According to PET-OMAD-S (machine-learned potential), HgMg2S2Se (R3m) has a shear modulus (Hill average) of 15.39 GPa, a Young's modulus (Hill average) of 42.09 GPa, an elastic constant C11 of 75.44 GPa, an elastic constant C12 of 46.59 GPa, an elastic constant C13 of 38.72 GPa and an elastic constant C33 of 76.57 GPa.
At the EAM (force field) level, TiCuAl4 (#156) shows a shear modulus (Hill average) of 29.01 GPa, a Young's modulus (Hill average) of 77.40 GPa, an elastic constant C11 of 129.8 GPa, an elastic constant C12 of 65.55 GPa, an elastic constant C13 of 51.03 GPa and an elastic constant C33 of 110.5 GPa.
According to PET-MAD-S 1.6 (machine-learned potential), ordered LiSr0.5Ca0.5As (#164) has a shear modulus (Hill average) of 36.46 GPa, a Young's modulus (Hill average) of 85.67 GPa, an elastic constant C11 of 104.2 GPa, an elastic constant C12 of 19.86 GPa, an elastic constant C13 of 22.16 GPa and an elastic constant C33 of 66.09 GPa.
According to PET-OMat-S (machine-learned potential), MnInAl2 (I4/mmm) has a shear modulus (Hill average) of 32.81 GPa, a Young's modulus (Hill average) of 88.47 GPa, an elastic constant C11 of 137.7 GPa, an elastic constant C12 of 96.54 GPa, an elastic constant C13 of 56.47 GPa and an elastic constant C33 of 180.3 GPa.